Computed values

[r²SCAN + T-matrix and Boltzmann transport] ZnInGaO4 (space group R3m), Ga vacancy, ordered model, q = -3, n_def = 1×10²⁰ cm⁻³, without phonon-carrier scattering (remark: this method missed its lab check on dopants that give free carriers; the defect's scattering is probably a little low; the real, disordered material conducts heat much less well; a lower structure may have been missed; this charge state may not be the stable one): average inverse relaxation time for phonon-defect scattering at 0.5 THz = 0.12 ns⁻¹, average inverse relaxation time for phonon-defect scattering at 1 THz = 1.8 ns⁻¹, average inverse relaxation time for phonon-defect scattering at 1.5 THz = 10 ns⁻¹, average inverse relaxation time for phonon-defect scattering at 2 THz = 71 ns⁻¹, average inverse relaxation time for phonon-defect scattering at 3 THz = 81 ns⁻¹, average inverse relaxation time for phonon-defect scattering at 4 THz = 98 ns⁻¹
[HSE06 ΔSCF on r²SCAN+rVV10 geometries] bare monoclinic ZrO2(-111), surface Zr atom (bonded to 6 O, and to F of the adsorbate; 1.6 Å below the adsorbate-free surface's top heavy atom; one of 3 alike) beside reacted NF3 (split into NO (with O from the slab, with no bond to the surface) and 3 × F (on Zr)), coverage 0.75 per nm² (remark: its lab check passed, but had no case like this; its calibration, in a metal, may not carry over; other products may be lower; less sure for a transition metal in a compound): Zr 3d5/2 BE (vs. E_vac of the adsorbate-free surface, one-point calibration to experiment) = 187.01 eV
[HSE06] F on O's site in amorphous In-Ga-Zn oxide (In:Ga:Zn = 3:1:2), at an O site originally bonded to In at 2.10 Å, In at 2.18 Å, In at 2.21 Å, In at 2.27 Å, Fermi level at the conduction band minimum, against ½F2 and ½O2 (remark: a learned potential made the glass; not checked against measurements; one site in one model; in a larger cell the conduction band may take its electrons; includes a lasting rearrangement of the glass): formation energy of the defect in the -1 charge state = 1.45 eV
[HSE06 ΔSCF on r²SCAN+rVV10 geometries] dehydrated amorphous SiO2 with strained, exposed Si sites and 1.4 free OH/nm², O atom (in C4H10O3P; bonded to H and P) of reacted BuPO3H2 (split into C4H10O3P (on Si) and H (on O)), surface coverage 0.69 nm⁻² (remark: its lab check passed, but had no case like this; one small patch, and a learned potential made the glass; the surface is metastable, as it has a lower form; other products may be lower): O 1s BE (vs. E_vac of the adsorbate-free surface, one-point calibration to experiment) = 539.81 eV, EB(O 1s) − EB(substrate O 1s) = 1.65 eV
[GGA-PBEsol] Ru2Al3 (space group I4/mmm), V_Ru-V_Al divacancy (remark: the same calculation in r2SCAN missed its lab check on diffusion in compounds; a lower path may exist; uses lower magnetic states in which it wasn't relaxed): Em along c = 2.35 eV, Q∥c (formation plus migration), stoichiometric crystal at 300 °C = 5.93 eV
[r²SCAN on r²SCAN+rVV10 geometries] Si0.5Ge0.5(100)-(2×1), with one H on each dimer atom, C atom (in C7H7O; bonded to 2 H, O and C) of reacted benzaldehyde (turned into C7H7O (with H from the slab, on Si)), coverage 0.82 per nm² (remark: one random arrangement of the alloy; other products may be lower): atoms-in-molecules (AIM) charge on C in the ground state = 0.53 e, q_Bader(C) with the core hole (hole charge included) = -0.58 e, adsorbate Bader electron gain in the core-hole state (overstates charge transfer) = 0.16
[GGA-PBEsol] Σ51 (117)[1-10] symmetric tilt grain boundary in fluorite NiSi2 (remark: not checked against measurements; a lower structure may exist; may depend on the cell's size): EGB = 1.018 J m-2
[optB88-vdW//rev-vdW-DF2] reaction 1/2 Rh(s) + N2O(g) → 1/2 RhO2(s) + N2(g) (remark: not checked against measurements): electronic energy of reaction = -1.89 eV, reaction free energy at 200 °C with each gas at 1 bar = -1.82 eV, reaction free energy at 300 °C with each gas at 1 bar = -1.80 eV, reaction free energy at 400 °C with each gas at 1 bar = -1.79 eV
[RPBE on rescaled r²SCAN geometries] MoSi2 (space group I4/mmm), freestanding 0.78-nm-thick (001)-oriented thin film, 6 atomic layers thick, terminated on each side by Si 1.29 Å above the next Mo plane before relaxation, ordered top-side N adsorption at 9.7×10¹⁴ atoms/cm², [110] transport at 300 K (remark: not checked against measurements; for the clean film: very sensitive to the Fermi level): ballistic conductance normalized to the clean-film value in the same crystallographic direction = 1.75
[DD-r²SCAN + one-dimensional multiphonon theory with HSE06 coupling] A-type La2O3, Zn(La), total magnetic moment 0 μB for q = -1 and 1 μB for q = -2 (remark: one charge is never the lowest (negative U); one vibration describes it poorly; from an extrapolated curve; other routes probably dominate; such values missed their lab check badly, and real capture can be far faster): direct NMP electron capture cross section, 300 K, charge state -1 = 2.3e-20 cm²
[r²SCAN] interstitial Zn in amorphous W2N, relaxation started from the biggest holes in the network, averaged over sites (remark: not checked against measurements; a learned potential made the glass): formation energy in the Zn-rich limit (bulk Zn reference) = 0.47 eV
[ωB97M-V//ωB97X-D3(BJ)] homogeneous gas-phase protolytic reaction between WO2Cl2 and N2H4 producing WO2(NH2NH)Cl and HCl (remark: this method missed its lab check on transition metals' reaction enthalpies): heat of reaction ΔH at 298 K = 5.6 kJ/mol, ΔG of reaction at 100 °C and 1 bar = 11.8 kJ/mol, ΔG of reaction at 200 °C and 1 bar = 13.1 kJ/mol, ΔG of reaction at 300 °C and 1 bar = 14.3 kJ/mol, ΔG of reaction at 400 °C and 1 bar = 15.2 kJ/mol
[rev-vdW-DF2 with spin-orbit coupling] 3L-MoSe2 in the AbA-BcB-AbA configuration, anion positions in capital letters, lowest atomic plane first (remark: not checked against measurements): site-averaged electrostatic potential difference φ_2 − φ_1 (layers indexed bottom to top) = -40.6 mV, site-averaged electrostatic potential difference φ_3 − φ_2 (layers indexed bottom to top) = 40.6 mV
[r²SCAN+rVV10] amorphous Al2O3 with 7.2 OH per 100 Å² of surface, inhibitor layer of 1-octanethiol (bound by OctSH + OH* → C8H17S* + H2O), supercell area of 1.11 nm² (remark: this method missed its lab check on layers' densities and losses; one patch of a glass that a learned potential made; the full layer is unfavourable at 200 °C and 100 Pa; the slab has a lower form): differential adsorption reaction energy per molecule, 3.6 → 4.5 molecules/nm² (negative = exothermic) = 0.32 eV, differential adsorption reaction energy per molecule, 4.5 → 5.4 molecules/nm² (negative = exothermic) = 0.41 eV
[harmonic transition-state theory on RPBE//rev-vdW-DF2] SiF2I2_ad → SiF2I_ad + I_ad on RhSi(011) (MnP-type, Si-terminated, axes b < a < c): log₁₀(k_−1/s⁻¹), reverse step, per site with θ = 1 for each reacting adsorbate, T = 300 °C = 0.8, log10 of the probability of reaction per surface impingement from the gas at 300 °C = -8.6
[r²SCAN with HSE06 band edges + a hydrogenic model with r²SCAN's band mass] bixbyite In2O3 (space group Ia-3), B(O) (remark: the host's gap may be too narrow; the carriers probably lie mostly on the host's atoms): charge-state transition level (3+/2+) referenced to the VBM = 2.38 eV, charge-state transition level (3+/2+) under the CBM = 0.23 eV
[r²SCAN+rVV10] metal-ferroelectric-metal stack of (111)-oriented Pca2_1 Hf0.5Zr0.5O2 and Cu(111) electrodes at zero bias, 6-cation-plane slab with ordered cations, fcc Cu epitaxially strained to the slab, atomically abrupt contacts, no domain walls, zero of polarization at cubic fluorite (remark: not checked against measurements; the electrode is strained by up to 5.7%): out-of-plane polarization at the film center normalized to the bulk value = 95 %
[r²SCAN+rVV10 on rescaled rev-vdW-DF2 geometries] oxygen replacing one silicon atom in the topmost atomic plane of the nickel/silicon-terminated (010) surface of NiSi, unit cell with b < a < c, O leaves the site during geometry optimization (remark: the same calculation in rev-vdW-DF2 missed its lab check on pure metals; a host atom moved far off its site): substitutional formation energy E_f (μ_O from gaseous H2O minus H2, μ_Si from bulk solid Si) = 0.74 eV, ΔE_seg (this site minus the equivalent site at 5.0 Å depth) = -2.43 eV
[harmonic transition-state theory on rev-vdW-DF2] F atom transfer from adsorbed CCCC(CF)O to the Al-terminated θ-CuAl2(001) surface, leaving CCCC(C)O* (remark: this method missed its lab check on barriers; the surface itself rearranges): base-10 logarithm of the forward reaction rate constant in s⁻¹ at 200 °C = 12.9, base-10 logarithm of the forward reaction rate constant in s⁻¹ at 300 °C = 13.0, base-10 logarithm of the forward reaction rate constant in s⁻¹ at 400 °C = 13.1, log₁₀(k_−1/s⁻¹), reverse step, per site with θ = 1 for each reacting adsorbate, T = 300 °C = -6.3
[r²SCAN + T-matrix and Boltzmann transport] beta-Si3N4 (space group P63/m), Ge(Si), neutral charge state, defect density 1×10²⁰ cm⁻³ (remark: this method missed its lab check; this method makes the pure crystal's conductivity far too high): average inverse relaxation time for phonon-defect scattering at 2 THz = 0.50 ns⁻¹, average inverse relaxation time for phonon-defect scattering at 3 THz = 5.6 ns⁻¹, average inverse relaxation time for phonon-defect scattering at 4 THz = 18 ns⁻¹, average inverse relaxation time for phonon-defect scattering at 6 THz = 150 ns⁻¹, average inverse relaxation time for phonon-defect scattering at 8 THz = 100 ns⁻¹, average inverse relaxation time for phonon-defect scattering at 12 THz = 91 ns⁻¹
[transition-state theory on r²SCAN+rVV10 (no better than guessing on published processes)] bare copper(100) versus amorphous SiO2, OH coverage 4.1 nm⁻², initial uptake of HfCl4 after the inhibitor (dimethylamino)trimethylsilane (100 Pa; a full layer wherever it stays), precursor supplied at 10 Pa (remark: this method missed its lab check on sticking probabilities; first steps on ideal surfaces, not a film's selectivity; one patch of a glass that a learned potential made; the limits are for a further step that takes 1 s or no time; the slab has a lower form; this approach missed its lab check on selectivity; uptake on Cu(100) is rough; uptake on SiO2 may be too high): lower bound on the orders of magnitude by which uptake is faster on Cu(100) than on SiO2 at 150 °C = 9.3, lower bound on the orders of magnitude by which uptake is faster on Cu(100) than on SiO2 at 250 °C = 5.4, upper limit of the common logarithm of the uptake rate on Cu(100) divided by that on SiO2, 150 °C = 10.7, upper limit of the common logarithm of the uptake rate on Cu(100) divided by that on SiO2, 250 °C = 9.1
[ωB97M-V//ωB97X-D3(BJ)] gaseous Y(SiH3)Cl, name: chloro(silyl)yttrium (remark: not checked against measurements): adiabatic EA = 1.53 eV
[r²SCAN+rVV10] otherwise hydrogen-covered, 2×1-reconstructed (001) surface of silicon, reaction F* + H* → HF(g) (recombinative desorption) at the two atoms of one dimer (Si-F and Si-H), simulation cell of area 2.36 nm² (remark: this method missed its lab check on barriers; the saddle may be that of another motion): activation energy = 2.95 eV, reverse activation barrier Ea,r with respect to the adsorbed products = 0.01 eV, overall ΔE‡ including the desorption step (greatest rise from any state to any that follows it) = 3.26 eV
[DD-r²SCAN] monoclinic HfO2, Li(Hf), total magnetic moment 2 μB for q = +1 and 1 μB for q = 0 (remark: the same atoms are lower as another defect; such values missed their lab check): vertical transition energy for radiative electron capture, initial charge state +1 = 3.91 eV